Calculated properties

When a neutral C interstitial in Ca2Ni4ZnP3 [P-4m2] (30-atom cell, from the pure elements) is calculated with PET-OMAD-S (machine-learned potential), the defect formation enthalpy ΔH<sub>f</sub> is 2.17 eV.

When a neutral W-on-Ti antisite in TiW6 [R-3m] (28-atom cell, Ti-rich) is calculated with PET-OMAD-S (machine-learned potential), the defect formation enthalpy ΔH<sub>f</sub> is 0.40 eV.

When a neutral Sr-on-Na antisite in orthorhombic NaSrRu<sub>2</sub>O<sub>6</sub> [Pmc2<sub>1</sub>, no. 26] (40-atom cell, chemical potentials of the pure elements) is calculated with PET-OMat-S (machine-learned potential), the defect formation enthalpy ΔH<sub>f</sub> is -2.90 eV.

When a neutral Ru monovacancy (next to 9 Al, 1 Ni and 4 Ru) in orthorhombic Ru<sub>2</sub>NiAgAl<sub>6</sub> [Amm2, no. 38] (30-atom cell, chemical potentials of the pure elements) is calculated with r2SCAN+rVV10, the defect formation enthalpy ΔH<sub>f</sub> is 2.29 eV.

When neutral Cu at an interstitial site in monoclinic InGa<sub>4</sub>AsSb<sub>4</sub> [Cm, no. 8] (30-atom cell, chemical potentials of the pure elements) is calculated with r2SCAN+D4 (remark: doubtful: it includes the strain energy of another functional's geometry), the defect formation enthalpy ΔH<sub>f</sub> is 1.52 eV.

When a neutral N vacancy (next to 4 Cr, 1 Ti and 1 Zr) in CrTiZrN3 [I4mm] (30-atom cell, from the pure elements) is calculated with PET-OMat-S (machine-learned potential), the defect formation enthalpy ΔH<sub>f</sub> is 1.67 eV.

We ran r²SCAN on a neutral Ti-on-Te antisite in tetragonal TiPd<sub>9</sub>Te<sub>2</sub> [P4/mmm, no. 123] (24-atom cell, chemical potentials of the pure elements) and found that its defect formation enthalpy ΔH<sub>f</sub> is -1.58 eV.

When a neutral Si monovacancy (site 3 of 3) in trigonal WTiSi<sub>3</sub>C<sub>5</sub> [P3m1, no. 156] (40-atom cell, chemical potentials of the pure elements) is calculated with GGA-PBEsol, the defect formation enthalpy ΔH<sub>f</sub> is 5.31 eV.

We ran HSE06 on a neutral Si monovacancy (site 1 of 8) in triclinic Si<sub>8</sub>Ge<sub>3</sub>Sn<sub>5</sub> [P1, no. 1] (32-atom cell, chemical potentials of the pure elements) (remark: doubtful: it includes the strain energy of another functional's geometry) and found that its defect formation enthalpy ΔH<sub>f</sub> is 2.40 eV.

We ran PET-OMat-S (machine-learned potential) on a neutral Ca vacancy in CaPd2Sn [P63/mmc] (32-atom cell, from the pure elements) and found that its defect formation enthalpy ΔH<sub>f</sub> is 2.95 eV.

When a neutral native Ac interstitial in trigonal AcCuTeO<sub>6</sub> [P312, no. 149] (27-atom cell, chemical potentials of the pure elements) is calculated with HSE06 (remark: doubtful: two programs disagree under PBEsol), the defect formation enthalpy ΔH<sub>f</sub> is -5.94 eV.

We ran LDA on a neutral As monovacancy (site 2 of 6) in monoclinic In<sub>8</sub>PAs<sub>6</sub>Sb [Cm, no. 8] (32-atom cell, chemical potentials of the pure elements) (remark: doubtful: it includes the strain energy of another functional's geometry) and found that its defect formation enthalpy ΔH<sub>f</sub> is 2.49 eV.

We ran BEEF-vdW on a neutral Pd vacancy (14-fold site) in Pd3Ni3Ag2Sn4 [P2/m] (24-atom cell, from the pure elements) (remark: doubtful: it includes the strain energy of another functional's geometry) and found that its defect formation enthalpy ΔH<sub>f</sub> is 0.63 eV.

We ran GGA-PBEsol on a neutral O vacancy in Sr3InO [Pmma] (30-atom cell, from the pure elements) and found that its defect formation enthalpy ΔH<sub>f</sub> is 5.40 eV.

When neutral Li at an interstitial site in trigonal Rb<sub>2</sub>RhF<sub>6</sub> [P-3m1, no. 164] (27-atom cell, chemical potentials of the pure elements) is calculated with r²SCAN, the defect formation enthalpy ΔH<sub>f</sub> is -4.05 eV.

When a neutral Cu monovacancy in tetragonal Ag<sub>2</sub>Cu [P4/mmm, no. 123] (Ag-rich limit, 24-atom supercell) is calculated with r²SCAN, the defect formation enthalpy ΔH<sub>f</sub> is 0.74 eV.

We ran r²SCAN on a neutral Ta monovacancy in tetragonal TaIr<sub>2</sub>Ga [P4/mmm, no. 123] (32-atom cell, chemical potentials of the pure elements) and found that its defect formation enthalpy ΔH<sub>f</sub> is 3.18 eV.

We ran HSE06 on a neutral C monovacancy (site 1 of 2) in monoclinic Ti<sub>8</sub>C<sub>3</sub>N<sub>2</sub> [C2/m, no. 12] (26-atom cell, chemical potentials of the pure elements) (remark: doubtful: it includes the strain energy of another functional's geometry) and found that its defect formation enthalpy ΔH<sub>f</sub> is 2.78 eV.

When a neutral Hf monovacancy (site 2 of 2) in tetragonal Hf<sub>4</sub>ZrC<sub>5</sub> [I4/mmm, no. 139] (50-atom cell, chemical potentials of the pure elements) is calculated with PET-OMAD-S (machine-learned potential), the defect formation enthalpy ΔH<sub>f</sub> is 9.22 eV.

When a neutral Fe-on-Pt antisite in tetragonal Fe<sub>3</sub>Co<sub>4</sub>Pt [I4/mmm, no. 139] (32-atom cell, chemical potentials of the pure elements) is calculated with r²SCAN, the defect formation enthalpy ΔH<sub>f</sub> is -0.25 eV.

We ran r²SCAN on a neutral N interstitial in BaPtAuAs2 [P4/nmm] (30-atom cell, from the pure elements) and found that its defect formation enthalpy ΔH<sub>f</sub> is 2.11 eV.

When a neutral Si-on-Mo antisite in trigonal Ta<sub>3</sub>MoSi<sub>2</sub>C<sub>6</sub> [P3m1, no. 156] (48-atom cell, chemical potentials of the pure elements) is calculated with r²SCAN, the defect formation enthalpy ΔH<sub>f</sub> is -0.37 eV.

When a neutral Cr monovacancy in orthorhombic CrAl [Imma, no. 74] (Al-rich limit, 36-atom supercell) is calculated with r²SCAN (remark: doubtful: the cells may be in different spin or electronic states, so their differences needn't come from the stated change), the defect formation enthalpy ΔH<sub>f</sub> is -1.80 eV.

When a neutral Ag-on-Pt antisite in hexagonal LaPt<sub>2</sub>Ag<sub>3</sub> [P6/mmm, no. 191] (36-atom cell, chemical potentials of the pure elements) is calculated with HSE06 (remark: doubtful: it includes the strain energy of another functional's geometry), the defect formation enthalpy ΔH<sub>f</sub> is 0.69 eV.

When a neutral Cd vacancy (next to 4 Se) in Cd5S2Se3 [I-4m2] (30-atom cell, from the pure elements) is calculated with vdW-DF2 (remark: doubtful: it includes the strain energy of another functional's geometry), the defect formation enthalpy ΔH<sub>f</sub> is 2.46 eV.

When a neutral Ni monovacancy (site 2 of 3) in monoclinic YHf<sub>2</sub>Ni<sub>9</sub> [C2/m, no. 12] (36-atom cell, chemical potentials of the pure elements) is calculated with GGA-PBEsol, the defect formation enthalpy ΔH<sub>f</sub> is 1.16 eV.

When a neutral native Ir interstitial in tetragonal Sr<sub>2</sub>ScIr<sub>4</sub>Ge<sub>3</sub> [P-4m2, no. 115] (30-atom cell, chemical potentials of the pure elements) is calculated with HSE06 (remark: doubtful: it includes the strain energy of another functional's geometry), the defect formation enthalpy ΔH<sub>f</sub> is 1.43 eV.

We ran r²SCAN on a neutral Cr monovacancy in cubic VCrMnSi [F-43m, no. 216] (32-atom cell, chemical potentials of the pure elements) (remark: doubtful) and found that its defect formation enthalpy ΔH<sub>f</sub> is 0.58 eV.

We ran rev-vdW-DF2 on a neutral W-on-Mo antisite in rhombohedral Nb<sub>2</sub>W<sub>3</sub>Mo<sub>2</sub> [R-3m, no. 166] (28-atom cell, chemical potentials of the pure elements) (remark: doubtful: it includes the strain energy of another functional's geometry) and found that its defect formation enthalpy ΔH<sub>f</sub> is 0.12 eV.

We ran r²SCAN on a neutral Rh-on-Co antisite in tetragonal CaRhCoP<sub>2</sub> [I-4m2, no. 119] (25-atom cell, chemical potentials of the pure elements) and found that its defect formation enthalpy ΔH<sub>f</sub> is -0.69 eV.

We ran vdW-DF-cx on a neutral S monovacancy in rhombohedral Cs<sub>4</sub>SSe [R-3m, no. 166] (24-atom cell, chemical potentials of the pure elements) (remark: doubtful: it includes the strain energy of another functional's geometry) and found that its defect formation enthalpy ΔH<sub>f</sub> is 5.15 eV.

We ran HSE06 on a neutral Sn vacancy (site 2 of 2) in La8Sn5Te [I-4] (28-atom cell, from the pure elements) (remark: doubtful: it includes the strain energy of another functional's geometry) and found that its defect formation enthalpy ΔH<sub>f</sub> is 3.26 eV.